Computed values

Compound & Symmetry & Method & Hole mass (harmonic mean over directions) [m_e] \\
\hline
Cd2Mg2S2SeTe & Amm2, no. 38 & GGA-PBEsol & 0.386 \\